{"compound": "HfO2 (amorphous, 6.7 surface OH per nm²)", "system": "Hf atom (in C12H33HfN4; bonded to 4 N, and to 2 O of the surface) of reacted Hf(NEtMe)4 (turned into C12H33HfN4 (with H from the slab, on O)), coverage 0.42 × 10¹⁴ cm⁻²", "method": "HSE06 ΔSCF on r2SCAN+rVV10 geometries", "remark": "its lab check passed, but had no case like this; one small patch, and a learned potential made the glass; other products may be lower; less sure for a transition metal in a compound", "Hf 4f7/2 chemical shift referenced to the substrate's own Hf 4f7/2 line [eV]": -0.78}